First-principles data

[vdW-DF-C09] In2Te3 (space group Imm2): formation energy from the elements = -0.2 eV per atom [lab value: In2Te3 (β, F-43m): formation enthalpy -199 kJ/mol]
[MACE-MPA-0 (machine-learned potential)] TaVN (space group P4/nmm): lowest optical phonon frequency at Γ (imaginary shown as negative) = 64.02 cm⁻¹
[DFT-PBEsol] CrRh4NiAl2 (space group P4/mmm): average DOS within approximately ±0.2 eV of the Fermi level = 1.143 states/eV per atom, near-EF spin polarization = -13.81 %, largest local spin magnetic moment μ_spin = 2.232 μ_B
[DFT (LDA)] WIr2Co (space group I4/mmm), spins 90° spiral: calculated Eg = 0.0 eV
[mTASK] Ta3AsS6 (space group P21/m): average DOS within approximately ±0.4 eV of the Fermi level = 0.344 states/eV per atom
[DFT-r2SCAN] Sr4SSe3 (space group Cmmm): average volume per atom = 30 Å³/atom
[SCAN] TiSn3S4Te4 (space group C2): average DOS within approximately ±0.4 eV of the Fermi level = 0.354 states/eV per atom
[WC] BaTiO3 (space group Amm2) (remark: doubtful): hole conductivity effective mass (directional harmonic mean) = 1.145 m_0
[DFT-HSE06] Mg5HgS4Se2 (space group P3m1), -4.5% biaxial strain in the (11-20) plane: calculated Eg = 2.1 eV
[DFT-r2SCAN] Ge3Si (space group C2/m), +1.5% uniaxial strain along [100]: distance from silicon to the furthest atom in its first coordination sphere = 2.425 angstrom
[DFT-PBEsol] SnGeSeTe (space group R3m): total energy with respect to the R-3m configuration with 25% unlike-atom pairs = -8.562 meV per atom
[DFT-r2SCAN] WMoS3Te, sheet (remark: doubtful): VBM depth below vacuum = 6.0 eV
[DFT-r2SCAN] AgCeCu2 (space group P63/mmc): largest local spin magnetic moment μ_spin = 0.688 μ_B
[HSE06+D3] N (space group P63/mmc), -2% biaxial strain in the (0001) plane (remark: doubtful: two programs disagree under rev-vdW-DF2): average volume per atom = 21 Å³/atom
[DFT-r2SCAN] Zr5Cu3 (space group P4/mmm): average volume per atom = 19 Å³/atom
[MACE-MPA-0+D3(BJ) (machine-learned potential)] SbGaO3 (space group P4mm) (remark: without LO-TO splitting): highest-frequency Γ mode without LO–TO splitting = 605 cm⁻¹
[DFT-r2SCAN] Ba4TiRuO8 (space group Cmmm): net spin moment = 0.1 Bohr magnetons per atom
[N12] Pb2Sn2SeS3 (space group Cmmm), -0.5% uniaxial strain along [001]: E(ε) − E(0) = 0.179 meV per atom, σ (uniaxial, tension positive) = -0.321 GPa
[EAM (force field)] ZrTa3 (space group Fm-3m): Hill-averaged shear modulus GH = 61.33 GPa, isotropic Young's modulus in the Voigt–Reuss–Hill (VRH) scheme = 164.4 GPa, C11 = 233.4 GPa, C12 = 140.2 GPa, C44 = 73.70 GPa, polycrystalline Poisson's ratio ν (Hill average) = 0.340
[vdW-DF2] IrBiTe (space group Pmn21): formation energy from the elements = -0.1 eV per atom
[DFT-r2SCAN] Ca4Mg2As2BiSb (space group Cm): electron effective mass = 0.33 m_0
[DFT-HSE06] CdZn4S2Se3 (space group Imm2): calculated Eg = 2.2 eV
[DFT-r2SCAN] CsCo2Se2 (space group I4/mmm) (remark: doubtful): average volume per atom = 23 Å³/atom
[DFT-PBEsol] ZrCo3 (space group Pm-3m): mass density = 8.901 g cm⁻³, average nearest-neighbor distance = 2.605 angstrom, cell parameter a = 3.684 angstrom, ⟨d⟩ from the Co site to its 12 NNs = 2.605 angstrom